First-principles data

* YCuSnS3 [Ama2]: CAM-B3LYP volume 23.1 Å³/atom